Simulation summary

| Crystal | Symmetry | Case | Method | Remark | Surface energy [J/m2] |
|---|---|---|---|---|---|
| AgRbH2Br4 | I222 | (010) slab, 8.1 Å film | r²SCAN+D3(BJ)-ATM | doubtful: the cells may differ in a second way, such as a distortion that only some of them made, so their differences needn't come from the stated change | 0.13 |
| Ir2Mg | P63/mmc | (10-10) slab, 8.9 Å film | HSE06 | doubtful: it includes the strain energy of another functional's geometry | 1.91 |
| Y2LaMg2 | Cmcm | (001) slab, 11.0 Å film | vdW-DF-C09 | doubtful: it includes the strain energy of another functional's geometry | 1.13 |
| Mo4W3Ta4 | C2/m | (110) slab, 8.9 Å film | r²SCAN+SOC | doubtful: it includes the strain energy of another functional's geometry | 3.21 |
| Mo3Ta4 | C2/m | (100) slab, 10.1 Å film | MACE-MPA-0 (machine-learned potential) | - | 2.91 |
| Cr2MnAg2S6 | C2/m | (110) slab, 10.1 Å film | r2SCAN | - | 0.71 |
| Bi2ZnO4 | C2/m | (010) slab, 8.5 Å film | SevenNet-l3i5 (machine-learned potential) | - | 0.53 |
| Sn4CoFe | I422 | (100) slab, 6.3 Å film | PBEsol | - | 0.93 |
| RhFe4Zr5 | P4/mmm | (110) slab, 6.7 Å film | r2SCAN | - | 1.87 |
| SrRh2Zn | R-3m | (11-20) surface, 10.9 Å film | r2SCAN | - | 1.28 |
| Th2N2S | P-3m1 | (11-20) slab, 12.0 Å film | CHGNet 0.3.0 (machine-learned potential) | - | 0.68 |
| RhRu5 | P-6m2 | (11-20) slab, 8.1 Å film | optB88-vdW | doubtful: it includes the strain energy of another functional's geometry | 3.48 |
| MoTiN2 | P-3m1 | (10-10) slab, 7.4 Å film | LDA | doubtful: it includes the strain energy of another functional's geometry | 2.46 |
| Co3RuNb2 | P63/mmc | (10-10) slab, 4.1 Å film | PBEsol | - | 2.91 |
| Hf3RuCu2 | P4/mmm | (110) surface, 9.1 Å film | optB88-vdW | doubtful: it includes the strain energy of another functional's geometry | 1.98 |
| MgScPtAu | F-43m | (110) surface, 4.6 Å film | HSE06 | doubtful: it includes the strain energy of another functional's geometry | 1.14 |
| RhEuSi3 | I4mm | (100) slab, 6.2 Å film | MACE-MPA-0 (machine-learned potential) | - | 1.03 |
| Cd2Hg2ZnTe5 | I-4m2 | (100) surface, 6.8 Å film | r2SCAN | - | 0.24 |
| Ru4FeIr4 | I4/mmm | (110) surface, 11.3 Å film | r²SCAN+rVV10 | doubtful: it includes the strain energy of another functional's geometry | 3.71 |
| RhIr2La4 | C2/m | (001) slab, 12.6 Å film | PET-OMat-S (machine-learned potential) | - | 0.47 |
| Ni2CoMoSi5 | Imm2 | (100) slab, 5.7 Å film | HSE06 | doubtful: it includes the strain energy of another functional's geometry | 1.80 |
| NiRhP | P4/nmm | (100) slab, 5.2 Å film | PBEsol | - | 2.05 |
| NiCo | C2/m | (001) slab, 11.3 Å film | MACE-MPA-0 (machine-learned potential) | - | 2.34 |
| GeSiC | I41md | (110) slab, 7.1 Å film | rev-vdW-DF2 | doubtful: it includes the strain energy of another functional's geometry | 1.34 |
| Ti3W | Cmcm | (001) surface, 6.6 Å film | PET-OMat-S (machine-learned potential) | - | 1.77 |
| Zr2Sc2O7 | C2/m | (110) slab, 10.6 Å film | PBEsol | doubtful: the reference from which the result counts may be unsound | 0.79 |
| Li2BaSrSb2 | P-3m1 | (11-20) surface, 12.1 Å film | HSE06 | - | 0.61 |
| Au2GeSb | Pmmn | (001) slab, 14.8 Å film | HSE06 | doubtful: it includes the strain energy of another functional's geometry | 0.30 |
| AlScGe | P4/nmm | (100) slab, 11.6 Å film | HSE06 | doubtful: it includes the strain energy of another functional's geometry | 1.19 |
| GaNiTa | P-62m | (10-10) slab, 10.9 Å film | HSE06 | doubtful: it includes the strain energy of another functional's geometry | 2.82 |
| TlHgYMg | F-43m | (110) slab, 12.7 Å film | r2SCAN | doubtful: it includes the strain energy of another functional's geometry | 0.71 |
| ordered Cs0.4Li0.6I | C2/m | (010) slab, 9.3 Å film | PBEsol | - | 0.13 |